Crystal & Case & Method & Remark & Result \\
\hline
bare Cu(111) & reaction H2O → OH* + H* (dissociative adsorption), 0.88 nm² cell & rev-vdW-DF2//r²SCAN+rVV10 & r2SCAN+rVV10 missed its lab check on barriers & activation barrier (from the adsorbed state) 1.24 eV; transition-state energy (relative to the separated reactants) 0.95 eV; reverse barrier 1.10 eV; overall barrier (largest rise from any state to a later one) 1.24 eV \\
hydroxylated m-HfO$_{2}$(-111) with 2.3 terminal and 2.3 bridging OH groups per nm² & reaction O-H* + O-Zr(NMe2)3* → (O)2Zr(NMe2)2* + HNMe2 (later ligand exchange; following O-H* + Zr(NMe2)4 → O-Zr(NMe2)3* + HNMe2; the grafted Zr is bonded to two O of the surface), 1.31 nm² simulation cell & ωB97M-V//r²SCAN+rVV10 & r2SCAN+rVV10 missed its lab check on barriers & activation barrier 1.41 eV \\
hydroxylated hexagonal La2O3(0001), with 10.0 OH per nm² & reaction O-H* + O-ZrCl3* → (O)2ZrCl2* + HCl (later ligand exchange; following O-H* + ZrCl4 → O-ZrCl3* + HCl; the grafted Zr is bonded to one O and two OH of the surface), 1.20 nm² cell & r²SCAN+rVV10 & this method missed its lab check on barriers; a lower path may exist; may be largely strain; other bonds change too & activation barrier 1.88 eV; reverse barrier (from an intermediate) 0.75 eV \\
clean GaP(110) & reaction Bi(CH3)3(g) → Bi(CH3)2* + CH3* (dissociative adsorption; Bi(CH3)2 goes to the P atom and CH3 to the Ga atom) at two bonded surface atoms (bare Ga and bare P), 1.25 nm² cell & HSE06-D3(BJ)//r²SCAN+rVV10 & r2SCAN+rVV10 missed its lab check on barriers & activation barrier (from the adsorbed state) 1.19 eV; transition-state energy (relative to the separated reactants) -0.04 eV; reverse barrier 1.93 eV \\
amorphous La$_{2}$Si$_{2}$O$_{7}$ network & reaction Si-O + HF → Si-F + H-O of one molecule with one Si-O bond, single site picked for low TS energy, d(Si–O) = 1.61 Å, attacked Si coordination 4 O, leaving O coordination 1 Si + 2 La, angles to the bond at that O = 121°, 125° & PBE0-D3(BJ) on r²SCAN+rVV10 geometries & barely checked against measurements; a learned potential made the glass; other bonds change too; probably about 0.2 eV too low, to judge by coupled cluster on molecules; the search is unsure in glasses with a metal; includes the molecule's move from another atom, where it may react more easily; next to no barrier is left with zero-point energy; the attacked bond doesn't fully break & activation barrier (from the molecule's lowest state beside the bond) 0.04 eV \\
otherwise bare GaAs (110) face strained −3.0% parallel to the surface & reaction H* + H* → H2(g) (recombinative desorption) at two bonded surface atoms (Ga-H and As-H), 1.27 nm² simulation cell & RPBE//r²SCAN+rVV10 & r2SCAN+rVV10 missed its lab check on barriers; a higher saddle may lie on the way & activation barrier 1.22 eV; reverse barrier (from the adsorbed products) 1.38 eV \\
Ge(100)-2×1 with the dangling bond of every dimer atom saturated by one I & etch step (*Ge)2(*GeI)GeI + H2O(g) → (*Ge)2(*GeI)Ge(OH) + HI(g) (H2O replacing I), lateral cell size: 1.28 nm² & HSE06-D3(BJ)//r²SCAN+rVV10 & r2SCAN+rVV10 missed its lab check on barriers & activation barrier (from the adsorbed state) 1.23 eV; transition-state energy (relative to the separated reactants) 0.93 eV; reverse barrier (from the adsorbed products) 0.41 eV; overall barrier (largest rise from any state to a later one, desorption included) 1.24 eV \\
Si(111) with a monolayer of Br (one on each outermost Si atom) & etch step (*Si)3SiBr + NH3(g) → (*Si)3Si(NH2) + HBr(g) (NH3 replacing Br), lateral cell size: 1.15 nm² & r²SCAN+rVV10 & this method missed its lab check on barriers & activation barrier (from the adsorbed state) 1.49 eV; transition-state energy (relative to the separated reactants) 1.33 eV; reverse barrier (from the adsorbed products) 1.26 eV; overall barrier (largest rise from any state to a later one, desorption included) 1.49 eV \\